Calculated properties

We ran DFT-HSE06 on Co3 Cu3 Pt2 in C222, No. 21 (remark: doubtful: the cell isn't fully relaxed) and found that its formation energy is -0.2 eV/atom. We ran DFT-HSE06 on Bi1 Ga1 Sn1 in I4mm, No. 107 (remark: doubtful: it includes the strain energy of another functional's geometry) and found that its formation energy is 0.2 eV/atom. When Hf2Zn3 in Cmcm is calculated with DFT-PBEsol, the formation energy is -0.2 eV/atom. When monoclinic Pt3Si is calculated with PET-OMat-S (machine-learned potential), the formation energy is -0.5 eV/atom. As measured, Pt3Si (phase not stated) has a formation enthalpy of -211 kJ/mol (298 K).